- PbSiGe6C2 (#25), 2 + 2 superlattice: DFT (r2SCAN) mean distance from Pb to its 4 nearest neighbours 3.058 Å